First-principles data

Q: What does transition-state theory on ωB97M(2)//PBE0-D3(BJ) give for the gas-phase reaction AlMe2(NHEt) → AlHMe2 + HN=CHMe (remark: not checked against measurements; the saddle lies below the separated products)?
A: The log10 k∞ (s⁻¹) at 200 °C is -4.3, the log10 k∞ (s⁻¹) at 300 °C is -1.3 and the log10 k∞ (s⁻¹) at 400 °C is 0.9.

Q: What does ωB97M-V//ωB97X-D3(BJ) give for the gas-phase dissociation RhCp(thf)⁺ → Rh(thf)⁺ + Cp (thf: tetrahydrofuran) (remark: not checked against measurements)?
A: The dissociation energy at 0 K is 3.60 eV.

Q: What does PBEsol ΔSCF on r2SCAN+rVV10 geometries give for a Hf atom (in Cl3GeH2HfO3; bonded to O and 3 Cl, and to O of the surface) of the adsorbed product of the step Ge-O-H* + HfCl4 → Ge-O-HfCl3* + HCl (earlier: GeCl4 binds at O-H and loses Cl as HCl, then H2O replaces the grafted group's Cl with OH, releasing HCl (three times)) on (101) surface of α-cristobalite SiO$_2$ with a single-silanol density of 4.9 nm⁻² (adsorbate coverage of 0.61 per nm²) (remark: its lab check passed, but had no case like this; its calibration, in a metal, may not carry over; the product may have lower forms; less sure for a transition metal in a compound)?
A: The Hf 4f7/2 core-level binding energy (CLBE, from the surface's pre-adsorption vacuum level, aligned to one measured peak) is 22.70 eV.

Task: estimate the DFT (r2SCAN) result for a Ga atom (bonded to 5 O; 3.90 Å from the defect) at an O vacancy (charge 0; the missing O was bonded to 2 In, 1 Ga and 1 Zn; nearest metals Ga at 1.4 Å, In at 2.0 Å, Zn at 2.5 Å, In at 2.7 Å and Zn at 3.2 Å) in amorphous InGaZnO$_4$ (remark: not checked against measurements; a learned potential made the glass; with the core hole its sign may differ).
Answer: Ga 1s binding energy shift in the initial-state approximation, relative to the Ga mean in the pristine film 0.07 eV and initial-state Ga 1s core-level binding energy shift relative to the same atom in the defect-free structure -0.06 eV

Task: estimate the B2GP-PLYP-D3(BJ)//ωB97X-D3(BJ) result for gaseous P(SiH3) (name: (silyl)phosphorus) (remark: not checked against measurements).
Answer: vertical ionisation energy (VIE) 9.60 eV, adiabatic ionization energy (AIE) including structural rearrangement of the cation 7.98 eV, vertical electron affinity 1.38 eV, EA_adiab 1.55 eV and anion vertical electron detachment energy (VEDE) 1.69 eV

Task: estimate the B2GP-PLYP-D3(BJ)//ωB97X-D3(BJ) result for ZrCl$_3$⁻ formation through loss of neutral NSi$_2$H$_6$ in DEA to gaseous ZrCl$_3$(NSi$_2$H$_6$) (remark: not checked against measurements; a ground state's spin is unsure; spin-contaminated).
Answer: 0 K thermochemical threshold energy 3.57 eV

Q: What does ωB97M-V/SMD//B3LYP-D4 give for the second intermediate in the aqueous cleavage of the Si-Ge bond of SiH2(OH)-Ge(GeH3)3 (a cluster model of SiGe) by F⁻ (3 further explicit waters, etchant at 1 mol/L, associative path; at this point: with the bond broken and a new group on the center)?
A: The IAO charge on the central Si atom is 1.44 e, the IAO-derived partial atomic charge on the Ge being displaced is -0.43 e and the Wiberg bond index (WBI) for the new Si-F bond is 0.60.

Q: What does ωB97M-V//ωB97X-D3(BJ) give for the gas-phase ion-pair formation e⁻ + SiMe(OSiH3) → SiMe⁺ + SiH3O⁻ + e⁻ (remark: not checked against measurements)?
A: The 0 K thermochemical threshold energy is 9.05 eV.

Task: estimate the HSE06-D3(BJ)//r2SCAN+rVV10 result for the reaction Hf(NMe2)4 → HfC8H24N4(H)* (in which the surface's O-H bond parts, with what it took from the surface in brackets; Hf(NMe2)4 = tetrakis(dimethylamido)hafnium) at a full inhibitor layer of bis(dimethylamino)dimethylsilane (bound by SiMe2(NMe2)2 + H* → SiC4H12N* + C2H7N; 1.7 per nm²) on amorphous HfO2 with 6.7 OH per nm² (1.19 nm² cell) (remark: not checked against measurements; a product has no bond to the surface, and might desorb; one patch of a glass that a learned potential made).
Answer: reaction energy before product desorption, relative to the separated reactants -0.36 eV

Task: estimate the RPBE on rescaled rev-vdW-DF2 geometries result for In-doped stepped Mo(321) (one substitutional dopant in the top plane) (remark: the same calculation in rev-vdW-DF2 missed its lab check on pure metals).
Answer: substitution energy of In for Mo (In referenced to gas-phase InH$_3$ minus 3/2 H$_2$, Mo to solid Mo) -2.95 eV and segregation energy E$_{seg}$ with respect to the same type of site at a depth of 4.0 Å (negative if this site is favoured) -2.37 eV

Task: estimate the PBEsol on HSE06 geometries result for interstitial H (charge +1; 7.3 Å into the Si from the interface; nearest its centre are H at 0.0 Å, Si at 1.6 Å and Si at 1.6 Å) in a stack of SiO$_2$/Si(001) (model 2) (remark: atoms' shifts narrowly missed their lab check; one small model of the interface).
Answer: defect-induced initial-state Si 2p binding-energy shift averaged over 2 atoms 3.7 Å from the defect center 0.32 eV, defect-induced initial-state Si 2p binding-energy shift averaged over 2 atoms 3.8 Å from the defect center 0.32 eV, defect-induced Si 2p core-level binding-energy shift without final-state effects, for an individual atom 3.9 Å from the defect centre 0.33 eV, defect-induced Si 2p core-level binding-energy shift without final-state effects, for an individual atom 4.0 Å from the defect centre 0.33 eV and defect-induced initial-state Si 2p binding-energy shift averaged over 2 atoms 4.1 Å from the defect center 0.30 eV

Task: estimate the HSE06 on r2SCAN geometries result for an O atom (bonded to 1 In, 1 Ga and 1 Zn; 3.49 Å from the defect) at interstitial H (charge -1; as a hydroxyl; nearest metals Ga at 2.3 Å, Ga at 2.4 Å, Zn at 2.6 Å, Zn at 2.6 Å and Zn at 2.6 Å) in amorphous multicomponent oxide with In, Ga and Zn cations in a mole ratio of 2:1:1 (remark: such values missed their lab check; a learned potential made the glass; it may ionize in a larger cell; metals trap two of the electrons, and in HSE06 such forms are almost never as stable as charge +1).
Answer: ¹⁷O quadrupolar coupling constant C_Q 4.66 MHz

Q: What does ωB97M-V//ωB97X-D3(BJ) give for the gas-phase dissociation C5F10O⁺ → CF3C(O)C(CF3)2⁺ (as loosely held pieces) + F (parent molecule: perfluoro(3-methyl-2-butanone)) (remark: not checked against measurements)?
A: The dissociation energy at 0 K is 0.99 eV.

Task: estimate the binary-encounter-Bethe (BEB) theory on Hartree-Fock orbitals with an ωB97M-V threshold result for gaseous ZnMe(OEt) (name: ethoxo(methyl)zinc) (remark: not checked against measurements).
Answer: maximum total electron ionization cross section σ$_{max}$ 13.0 Å² and electron energy at which the ionization cross section peaks 81 eV

Task: estimate the r2SCAN on r2SCAN+rVV10 geometries result for an O atom (bonded to Ru, and to 3 Ru of the surface) of intact adsorbed RuO4 on bare Ru(0001) slab (adsorbate coverage of 0.99 per nm²) (remark: partly dissociated, with a bond stretched by over 18%; at best metastable, as a reacted form is lower).
Answer: Bader charge on O in the ground state -0.91 e, Bader charge on core-ionised O, counting the hole's positive charge -0.68 e and Bader electron gain ΔN of the adsorbate in response to core ionization (overestimates the transferred charge) 0.84

Q: What does r2SCAN+rVV10 give for a 5-atom Ni cluster on bare NiAl(110) (lowest heaped or upright form) (remark: the program warned about an electronic state)?
A: The shortest intracluster Ni–Ni distance is 2.27 Å, the shortest distance to a surface Al atom is 2.31 Å, the net Hirshfeld spin moment of the cluster is 4.2 Bohr magnetons and the metal–support adhesion energy of the whole cluster, with the free cluster held in its adsorbed shape (positive if bound) is 9.02 eV.

Q: What does PBEsol (partly with r2SCAN force constants) + T-matrix and Boltzmann transport give for Li at an interstitial site (Li$_{\mathrm{i}}$) in α-Ga$_2$O$_3$ (charge state +1, free-carrier scattering neglected, defect concentration 1 × 10²⁰ cm⁻³, directionally averaged) (remark: the same calculation in r2SCAN missed its lab check on dopants that give free carriers; the defect's scattering is probably a little low)?
A: The lattice contribution to the thermal conductivity at 200 K is 23.5 W/m·K, the lattice contribution to the thermal conductivity at 400 K is 10.4 W/m·K and the lattice contribution to the thermal conductivity at 600 K is 6.85 W/m·K.

Task: estimate the ωB97M-V//ωB97X-D3(BJ) result for gaseous FeH(CO)2 (name: dicarbonylhydridoiron) (remark: a ground state's spin is unsure; a structure keeps a stray imaginary mode).
Answer: cation relaxation energy (E$_{relaxed}$ − E$_{neutral}$ geometry) -0.61 eV

Q: What does B3LYP-D4/C-PCM give for the fourth transition state in the aqueous cleavage of the Ge-O bond of Ge(OH)3-OSiH3 (a cluster model of SiGe's oxide) by two HF (3 further explicit waters, etchant at 1 mol/L, its parts already together, associative path; at this point: H transfer)?
A: The distance between the central Ge and the leaving O is 1.937 Å and the imaginary frequency magnitude is 390 cm-1.

Task: estimate the ωB97M-V//r2SCAN+rVV10 result for AlMe2Cl adsorbed on bare Si(111), with adatoms and rest atoms (2×2) (coverage 0.65 per nm², reacted: split into AlCH3Cl (on Si) and CH3 (on Si), 1 Al-C bond opened) (remark: the same calculation in r2SCAN+rVV10 missed its lab check; counts from the monomer, though the vapour can be largely dimers; other products may be lower).
Answer: ΔE$_{ads}$, reactive, from the gas phase (exothermic < 0) -2.90 eV

Q: What does r2SCAN with semicore states give for an In atom (bonded to 6 O at 2.13 to 2.32 Å) (the lower in coupling of 2 such) in a-In-Zn-O (cation ratio In:Zn = 5:1) (non-defective cell, melt-quench realization 1) (remark: such values missed their lab check, which had only other elements; a learned potential made the glass)?
A: The ¹¹⁵In quadrupolar coupling constant C_Q is -178 MHz.

Task: estimate the rev-vdW-DF2 on r2SCAN+rVV10 geometries result for the reaction Si-H + HF → Si-F + H2 of one molecule with one Si-H bond in amorphous hydrogenated silicon carbonitride (a-SiCN:H) containing 39 at.% hydrogen (Si$_{36}$N$_{22}$C$_{28}$H$_{54}$ model) (one site selected as typical, initial bond length 1.49 Å, attacked Si linked to 1 H and 3 C, leaving-group H to 1 Si) (remark: the same calculation in r2SCAN+rVV10 missed its lab check on reaction energies; the glass is a bond-switching model).
Answer: reaction energy E$_{rxn}$ (w.r.t. the isolated molecule and bare glass, by-product outgassed, negative if downhill) -1.40 eV

Q: What does r2SCAN + Boltzmann transport with a constant relaxation time give for T′-La$_2$PdO$_4$ (r2SCAN-optimized geometry) (remark: this method missed its lab check on Hall coefficients for a constant mean free path; it has a gap, or nearly one, in some functional, so may be no metal; the mean Hall coefficient's sign depends on the scattering that is assumed; may not be converged; so anisotropic that a polycrystal's value can lie far from the mean; numerically unsure, as it hardly conducts in one direction)?
A: The initial slope dρ_H/dB of the ordinary Hall resistivity for B ∥ a at 295 K (negative if electron-like) is 3.63 ×10⁻¹⁰ m³/C, the 295 K low-field ordinary Hall coefficient (B along c, electrons negative, holes positive) is -34.2 ×10⁻¹⁰ m³/C and the orientationally averaged weak-field ordinary Hall coefficient at 295 K is -8.98 ×10⁻¹⁰ m³/C.

Q: What does ωB97X-D3(BJ) give for the gas-phase protolysis Cu(Me-amd) + CH3OH → Cu(CH3O) + HMe-amd (HMe-amd: N,N'-dimethylacetamidine, Me-amd: N,N'-dimethylacetamidinate)?
A: The bond length r(Cu–N) (reactant 1, reacting bond) is 2.03 Å, the first-reactant Mayer bond order for the Cu–N bond that undergoes reaction is 0.94, the Hirshfeld atomic charge on copper in reactant 1 is 0.38 e, the r(H-O) for the reacting bond of reactant 2 is 0.96 Å and the MBO of the reacting H–O bond in reactant 2 is 0.98.